First-principles data

Cu2ZnSnSe2S2 (P-4), 2:2 superlattice by DFT (PBEsol) → mass density 5.264 g/cm³, average nearest-neighbor distance ⟨d_NN⟩ 2.340 Å, cell parameter a 5.517 Å, lattice parameter c 11.05 Å, mean S–neighbor distance (4 nearest neighbors) 2.340 Å, mean Se–neighbor distance (4 nearest neighbors) 2.450 Å
bismuth scandium oxide (R3c) by DFT (PBE) → formation enthalpy -2.35 eV per atom
MnFeNi2 (I4/mmm) by PET-OMat-S (machine-learned potential) → θ_D^el 426.3 K
NbCr2RuN2 (P4mm) by PET-OMat-S (machine-learned potential) → formation enthalpy -0.20 eV per atom
MnCrNi2As2 (Pmm2), 1:1 superlattice by DFT (PBEsol) → mean Cr–neighbor distance (9 nearest neighbors) 2.629 Å
Ta2W2Se7S (Cm), 1:1 superlattice by PBE+D3(BJ) (remark: doubtful) → DOS near E_F (about ±0.4 eV) 0.362 states/eV per atom
platinic oxide, 2D form, bilayer, one layer rotated by 180°, O directly above O by rSCAN → calculated energy gap 1.82 eV
AuCuPd (P2/m), 1 + 1 superlattice by r2SCAN meta-GGA → formation enthalpy -0.07 eV per atom
SnGeSeS (Cm), 2:2 superlattice by PET-OMAD-S (machine-learned potential) → formation enthalpy -0.34 eV per atom
Pd2PbGe (Pmn21) by LAK → DOS near E_F (about ±0.4 eV) 0.317 states/eV per atom
LiBiTiSnO6 (R3), 2 + 2 superlattice by DFT-LDA (remark: doubtful: it includes the strain energy of another functional's geometry) → formation enthalpy -2.29 eV per atom
Li2SrTaNbO7 (I4mm), 1 + 1 superlattice by AM05 → V/N 11.9 Å³/atom
bismuth sulphide, 2D form, 2L, θ = 0°, S aligned over a deeper S atom by PET-OMat-S+D3(BJ) (machine-learned potential) → bilayer E_bind per unit area 0.310 J m⁻²
TiTaC (Cmmm) by DFT (PBE) → DOS near E_F (about ±0.4 eV) 0.467 states/eV per atom
MgZnCd2O4 (P-4m2), 1:1 superlattice by WC → K_0 117 GPa
VTiC2 (R-3m) by DFT (PBEsol) → DOS near E_F (about ±0.4 eV) 0.399 states/eV per atom
zirconium disulphide, 2D form, bilayer, one layer rotated by 180°, S directly above S by DFT-LDA → IP 6.47 eV
Y2TaNbO8 (P-4m2), 2 + 2 superlattice by DFT (PBEsol) → mass density 5.532 g/cm³, average nearest-neighbor distance ⟨d_NN⟩ 2.007 Å, cell parameter a 3.988 Å, lattice parameter c 21.88 Å, mean Nb–neighbor distance (6 nearest neighbors) 1.993 Å, mean Ta–neighbor distance (6 nearest neighbors) 1.998 Å
MgCdSi2As2P2 (C2), 1:1 superlattice by MACE-MPA-0 (machine-learned potential) → K_0 74 GPa
MgVAsP (P-6m2), 2:2 superlattice by DFT (PBE) → mass density 4.388 g/cm³, average nearest-neighbor distance ⟨d_NN⟩ 2.522 Å, cell parameter a 3.468 Å, lattice parameter c 13.17 Å, mean As–neighbor distance (7 nearest neighbors) 2.713 Å, mean P–neighbor distance (7 nearest neighbors) 2.576 Å
Fe2Sb2PS (Pm) by TPSS → magnetic moment per atom 0.18 μB/atom
tetrachlorostannane (P2/c) by GW (G0W0 from PBE) → calculated energy gap 4.60 eV
Zn4TeSSe2 (P3m1), 1:1 superlattice by Stillinger-Weber (force field) → Voigt–Reuss–Hill shear modulus 36.13 GPa, E_Hill 95.35 GPa, elastic stiffness constant C11 151.7 GPa, elastic stiffness constant C12 73.28 GPa, elastic stiffness constant C13 55.54 GPa, elastic stiffness constant C33 128.0 GPa
In6As4SbP (P3m1), 2:2 superlattice by DFT (PBEsol) → formation enthalpy -0.15 eV per atom
ZrTi2VSi4 (Pmmm) by RPBE → DOS near E_F (about ±0.4 eV) 0.648 states/eV per atom
PdNiSi2 (Pmn21) by DFT (PBEsol) → V/N 13.3 Å³/atom
TiMoS4 (P-6m2) by rev-vdW-DF2 → cell parameter a 3.239 Å, lattice parameter c 12.11 Å, mass density 4.108 g/cm³, average nearest-neighbor distance ⟨d_NN⟩ 2.419 Å, mean S–neighbor distance (3 nearest neighbors) 2.419 Å
MnFeNi (I4mm) by DFT (PBE) (remark: not the ground state; doubtful: the run may have ended in a false, metastable or unconverged electronic or spin state) → DOS near E_F (about ±0.4 eV) 1.395 states/eV per atom, DOS spin polarization near E_F 29.34 %, largest atomic spin magnetic moment 2.356 μB
Cd4S2TeSe (P-4m2), 3:3 superlattice by DFT (PBEsol) → mass density 5.361 g/cm³, average nearest-neighbor distance ⟨d_NN⟩ 2.592 Å, cell parameter a 4.305 Å, lattice parameter c 36.12 Å, mean Te–neighbor distance (4 nearest neighbors) 2.776 Å, mean Se–neighbor distance (4 nearest neighbors) 2.633 Å
Ga2TeSe, 2D form, bilayer, 0° twist, Te at the hollow site by HSE06@PBE (remark: doubtful) → IP 5.84 eV
TaNbCN (P3m1) by r2SCAN meta-GGA → V/N 11.2 Å³/atom
BiSbS3, 2D form by DFT-LDA → IP 6.15 eV